First-principles data

| compound | system | method | remark | result |
|---|---|---|---|---|
| atomic O adsorbed on Si0.5Ge0.5(100)-(2×1), with one Cl on each dimer atom | 0.82 adsorbates per nm² | rev-vdW-DF2//r2SCAN+rVV10 | not checked against measurements; one random arrangement of the alloy; a bond of the surface opens | E_ads (negative for stable adsorption) -6.59 eV; adsorption energy relative to ½ O₂ -3.51 eV |
| lithium- and aluminum-codoped wurtzite ZnO, with 4.17% and 4.17% of cation sites occupied, respectively | stress-free, Zn₄₄Li₂Al₂O₄₈ SQS supercell, one configuration, monodomain | hybrid DFT (HSE06) | the same calculation in r2SCAN+rVV10 missed its lab check | piezoelectric coefficient d33 9.9 pm/V; piezoelectric coefficient d31 -4.7 pm/V; piezoelectric coefficient d15 -9.8 pm/V; piezoelectric strain coefficient d33,f of a laterally clamped film, along c 5.43 pm/V |
| bare, unpassivated NiSi(010) (space group No. 62, Pnma setting, b shortest) | surface Ni atom (bonded to 4 Si, and to C of the adsorbate; level with the adsorbate-free surface's top heavy atom) beside reacted CF2 (split into CF (on Ni and Si) and F (on Si)), adsorbate coverage of 0.89 per nm² | r2SCAN ΔSCF on r2SCAN+rVV10 geometries | its lab check passed, but had no case like this; the thin slab distorts; the surface is metastable, as it has a lower form; other products may be lower | Ni 2p3/2 binding energy shift relative to the substrate peak -0.72 eV; initial-state Ni 2p3/2 chemical shift referenced to the substrate signal -0.72 eV; core-hole screening contribution to the Ni 2p3/2 BE shift relative to the substrate signal 0.00 eV |
| amorphous SiO₂ with 4.1 OH per 100 Å² of surface | reaction O-[C4H12NSi]* + TiCl4 → O-TiCl3* + [C4H12NSi]Cl at a full inhibitor layer of bis(dimethylamino)dimethylsilane (bound by SiMe2(NMe2)2 + H* → SiC4H12N* + C2H7N; 2.1 per nm²), 1.45 nm² supercell, gas pressure 10 Pa | transition-state theory on optB88-vdW//r2SCAN+rVV10 | not checked against measurements; one patch of a glass that a learned potential made; the slab has a lower form; with estimated vibrations | log₁₀ of the net reaction rate per surface site (s⁻¹) at 150 °C, side reactions ignored -12.7; log₁₀ of the net reaction rate per surface site (s⁻¹) at 250 °C, side reactions ignored -10.4; log₁₀ of the net reaction rate per surface site (s⁻¹) at 350 °C, side reactions ignored -8.8 |
| gaseous PdCp(NH2) | name: amido(cyclopentadienyl)palladium | ωB97X-D3(BJ) | - | ZPE 2.982 eV |
| isolated neutral Zn–Hg atom pair | lowest-lying state found, measured from the free-atom dissociation limit | scalar-relativistic ωB97M-V | not checked against measurements | E_int at R = 0.35 Å 8357.5 eV; E_int at R = 0.4 Å 5718.5 eV; E_int at R = 0.45 Å 4042.3 eV; E_int at R = 0.5 Å 2906.3 eV; E_int at R = 0.6 Å 1529.8 eV; E_int at R = 0.7 Å 851.6 eV |
| O vacancy near the interface of SiO₂ on Si₀.₇₅Ge₀.₂₅(001) strained to Si | 0.1 Å into the amorphous SiO2 from interface 1, total charge 0, reaction: Si-Si + HF → Si-F + H-Si | DFT (r2SCAN) | one path at one site in one model; only H's modes are counted; not checked against measurements | zero-point energy contribution to the forward reaction barrier for hydrogen (¹H) -0.162 eV; zero-point energy contribution to the forward reaction barrier for deuterium -0.115 eV; ΔE_ZPE,rev (H) -0.105 eV; zero-point contribution to the barrier of the back reaction with deuterium -0.074 eV; zero-point energy correction to the reaction energy, with hydrogen -0.057 eV; reaction-energy shift from zero-point motion for ²H -0.040 eV |
| NH3 adsorbed on AlN(0001), with NH2 on three in four of the top Al atoms and NH3 on the rest | intact molecule, surface coverage 1.00 nm^-2 | r2SCAN+rVV10 | the slab has an unscreened polarization field | adsorbate charge state from Bader charge analysis (net charge, electron gain negative) 0.03 e; adsorption-induced vacuum level shift -0.59 eV |